| crystal | symmetry | system | method | remark | surface energy [J/m2] |
|---|---|---|---|---|---|
| tetragonal Cd₂SeTe | P4/nmm | (100) surface, 8.3 Å film | DFT (PBEsol) | - | 0.18 |
| monoclinic CaMgC₄ | Cm | (010) surface, 7.4 Å film | PBEsol+D3 | doubtful: it includes the strain energy of another functional's geometry | 0.63 |
| monoclinic CdHgZnTe₃ | Cm | (010) surface, 4.6 Å film | DFT (PBEsol) | doubtful: it includes the strain energy of another functional's geometry | 0.21 |
| rhombohedral TiTaC₂ | R-3m | (11-20) surface, 6.2 Å film | DFT (PBE) | doubtful: it includes the strain energy of another functional's geometry | 3.63 |
| orthorhombic TiVO₄ | Cmmm | (010) surface, 6.5 Å film | DFT (PBEsol) | - | 0.34 |
| tetragonal Zn₅SeTe₄ | I-4 | (100) surface, 18.9 Å film | PBEsol+U | doubtful: it includes the strain energy of another functional's geometry | 0.65 |
| B2 IrAl | Pm-3m | (110) surface, 6.3 Å film | PET-OMAD-S (machine-learned potential) | - | 2.13 |
| rhombohedral MgCd₃S₂Te₂ | R3m | (11-20) surface, 10.8 Å film | DFT (PBE) | doubtful: it includes the strain energy of another functional's geometry | 0.24 |
| GeSb2Se2Te2 | R-3m | (0001) surface, 13.0 Å film | PET-OMAD-S (machine-learned potential) | - | 0.28 |
| hexagonal AlB₂ | P6/mmm | (11-20) surface, 6.0 Å film | DFT (PBEsol) | - | 2.39 |
| orthorhombic InAl₂P₃ | Imm2 | (100) surface, 5.9 Å film | DFT (PBEsol) | - | 0.93 |
| tetragonal Zr₂N | P4₂/mnm | (100) surface, 13.4 Å film | SevenNet-0 (machine-learned potential) | - | 1.70 |
| hexagonal NbS | P-6m2 | (11-20) surface, 4.9 Å film | optB88-vdW | - | 1.18 |
| orthorhombic MoB₄ | Immm | (110) surface, 7.6 Å film | MACE-MPA-0 (machine-learned potential) | - | 2.17 |
| rhombohedral RbLaO₂ | R-3m | (11-20) surface, 5.6 Å film | DFT (PBE) | - | 0.83 |
| Fe2Si | I4/mmm | (001) surface, 17.6 Å film | r2SCAN meta-GGA | doubtful: it includes the strain energy of another functional's geometry | 2.32 |